Computed values

r²SCAN+rVV10 predicts that dolomite-type MgCd(CO₃)₂ (101̄4) has a semilocal electron affinity χ = E_vac − EC of 2.75 eV and an ionization energy (IE) calculated with a semilocal XC functional of 7.21 eV.

r²SCAN+rVV10 predicts that defect chalcopyrite zinc aluminum telluride (100) (remark: about 0.4 eV less on a face of like energy) has a semilocal electron affinity χ = E_vac − EC of 4.05 eV and an ionization energy (IE) calculated with a semilocal XC functional of 6.12 eV.

r²SCAN+rVV10 predicts that the (011) surface of Sc2TeS2 in Immm has a semilocal electron affinity χ = E_vac − EC of 4.55 eV and an ionization energy (IE) calculated with a semilocal XC functional of 5.61 eV.

r²SCAN+U+rVV10 predicts that K₂MnCl₂F₄ (101) in I4/mmm, No. 139 has a semilocal electron affinity χ = E_vac − EC of 5.15 eV and an ionization energy (IE) calculated with a semilocal XC functional of 7.54 eV.

r²SCAN+rVV10 predicts that CuNbO₃F (010) in P1̄, No. 2 has a semilocal electron affinity χ = E_vac − EC of 5.62 eV and an ionization energy (IE) calculated with a semilocal XC functional of 7.35 eV.

r²SCAN gives a (100)-oriented surface of LSO (Lu₂SiO₅) in C2/c, No. 15 a semilocal electron affinity χ = E_vac − EC of 1.55 eV and an ionization energy (IE) calculated with a semilocal XC functional of 6.39 eV.

r²SCAN+rVV10 predicts that the (001) surface of NaBaScSi2O7 in P21/m (remark: about 1.0 eV less on a face of like energy) has a semilocal electron affinity χ = E_vac − EC of 1.29 eV and an ionization energy (IE) calculated with a semilocal XC functional of 6.58 eV.

r²SCAN+rVV10 predicts that perovskite lanthanum indate (100) (remark: about 0.4 eV less on a face of like energy) has a semilocal electron affinity χ = E_vac − EC of 2.63 eV and an ionization energy (IE) calculated with a semilocal XC functional of 6.16 eV.

r²SCAN gives a (100)-oriented surface of hafnium silicate (HfSiO₄) in I4₁/amd, No. 141 a semilocal electron affinity χ = E_vac − EC of 2.31 eV and an ionization energy (IE) calculated with a semilocal XC functional of 8.30 eV.

r²SCAN+rVV10 predicts that a (201̄)-oriented surface of manganese thiochromite (MnCr₂S₄) in C2/m, No. 12 has a semilocal electron affinity χ = E_vac − EC of 4.46 eV and an ionization energy (IE) calculated with a semilocal XC functional of 5.37 eV.

r²SCAN+rVV10 gives Ga₄SnSb₂Te (110) in I4̄2m, No. 121 a semilocal electron affinity χ = E_vac − EC of 4.20 eV and an ionization energy (IE) calculated with a semilocal XC functional of 4.64 eV.

r²SCAN predicts that the (01-1) surface of Ca5Ge3O11 in P-1 has a semilocal electron affinity χ = E_vac − EC of 1.74 eV and an ionization energy (IE) calculated with a semilocal XC functional of 5.86 eV.